Computed values

Formula  Symmetry  Method  Remark  Result
Pm-3m BaZrO3(110) on I4/mcm BaTe2(101)  -  r2SCAN+rVV10  -  ideal work of separation 1.07 J m⁻²; shortest interatomic distance across the interface 2.43 Å; interfacial dipole 0.162 eV
trigonal SiO$_{2}$ (10$\bar{1}$0)/palmierite-type Sr$_{3}$V$_{2}$O$_{8}$ (0001)  -  r2SCAN+rVV10 with HSE06 band edges  -  valence-band offset (film minus the substrate) -0.622 eV; conduction-band offset (film minus the substrate) 2.01 eV
orthorhombic Cu$_{2}$GeTe$_{3}$ (101)/hexagonal MoTe$_{2}$ (0001) stack  -  r2SCAN+rVV10  -  shortest interatomic distance across the interface 2.59 Å; interfacial dipole 0.0460 eV
tetragonal Nb$_{3}$B$_{2}$ (100)/orthorhombic Ag$_{2}$BaSnS$_{4}$ (001) stack  -  r2SCAN+rVV10  this method failed a lab check: work of separation  ideal work of separation 2.41 J m⁻²
YOBr on HfNI  -  r2SCAN+rVV10 with HSE06 band edges  -  conduction-band offset (top layer minus the bottom layer) 1.71 eV
β-(In$_{0.125}$Ga$_{0.875}$)$_{2}$O$_{3}$/β-Ga$_{2}$O$_{3}$ interface, coherently strained to (001)-oriented β-AlIn$_{0.25}$Ga$_{0.75}$O$_{3}$  -  a dielectric-dependent hybrid+SOC  -  conduction-band offset (second layer minus the first layer) 0.189 eV; computed band gap E$_{g}$ of the first layer 4.90 eV; computed band gap E$_{g}$ of the second layer 5.10 eV
hexagonal C (0001)/orthorhombic GeS (100) interface  -  r2SCAN+rVV10 with HSE06 band edges  this method failed a lab check: a barrier's change between two metals on one substrate  n-SBH 1.18 eV; p-SBH 0.509 eV
I-42d CuBS2(101) on P21/c TaON(100)  -  r2SCAN+rVV10  -  ideal work of separation 0.615 J m⁻²; shortest interatomic distance across the interface 1.92 Å; interfacial dipole -0.155 eV
fcc Pd (111)/palmierite-type Ba$_{3}$P$_{2}$O$_{8}$ (0001) interface, lattice match 2  -  r2SCAN+rVV10 with HSE06 band edges  this method failed a lab check: a barrier's change between two metals on one substrate  n-SBH 5.35 eV; p-SBH 1.71 eV
vertical WTeS/PtSe$_{2}$ heterostructure of monolayers  -  r2SCAN+rVV10 with HSE06 band edges  this method failed a lab check: barrier for holes  valence-band offset (bottom layer minus the top layer) 0.170 eV
R32 Ni3S2(10-11) on P63/mmc CuScO2(11-20)  -  r2SCAN+rVV10  -  shortest interatomic distance across the interface 1.99 Å; interfacial dipole 0.938 eV
GeNbTe6  C2/m  r2SCAN  -  first-stage gravimetric Al uptake capacity 1.2 %